Computed values

RPA@PBEsol//r2SCAN+rVV10 run on MeOH adsorbed on bare Ge(100), with buckled dimers (p(2×2)), adsorbed without dissociation, 0.78/nm² (remark: this method missed its lab check) finished: Ead (negative values indicate attraction to the surface) = -0.71 eV
scalar-relativistic CCSD(T) run on isolated neutral Na–Xe diatomic system, energies in the center-of-mass system, collision at zero impact parameter, lowest state found (remark: not checked against measurements) finished: internuclear separation at closest approach for E = 1000 eV = 0.525 Å
r2SCAN on PBEsol geometries run on Cu (space group No. 225), randomly distributed P_Cu substitutional defects, defect-to-lattice-site ratio 5.8:100 finished: density of states at the Fermi level = 0.29 states/(eV atom)
r2SCAN-D4//ωB97X-D3(BJ) run on gas-phase ion-pair formation e⁻ + Rh(hfac)(CO) → Rh(CO)⁺ + hfac⁻ + e⁻, hfac: hexafluoroacetylacetonato (remark: not checked against measurements) finished: thermodynamic energy threshold E_thr at 0 K = 7.85 eV
r2SCAN on r2SCAN+rVV10 geometries run on organosilicate glass (SiCOH) with one methyl group to each Si (modelled as Si22C22O33H66), reaction Si-O + HBr → Si-Br + H-O of one molecule with one Si-O bond, mean over 3 typical bonds (remark: barely checked against measurements; the glass is a bond-switching model; probably about 0.2 eV too low, to judge by coupled cluster on molecules) finished: saddle-point energy (isolated molecule + pristine glass taken as zero) = 1.50 eV, ETS − E(lowest state of the molecule beside the bond) = 1.38 eV
PBE0-D3(BJ)//ωB97X-D3(BJ) run on CoCl(CO)⁺ + CO + 2e⁻ channel in electron ionization of gas-phase CoCl(CO)2 (remark: not checked against measurements) finished: thermodynamic energy threshold E_thr at 0 K = 9.85 eV
ωB97M-V//ωB97X-D3(BJ) run on the gas-phase dissociation PdOBr⁻ → PdBr⁻ + O (remark: not checked against measurements) finished: 0 K dissociation energy = 3.44 eV
r2SCAN-D4//ωB97X-D3(BJ) run on the gas-phase dissociative ionization e⁻ + Me2SO → CH3SO⁺ + CH3 + 2 e⁻, parent molecule: dimethyl sulfoxide (remark: not checked against measurements) finished: thermodynamic energy threshold E_thr at 0 K = 11.11 eV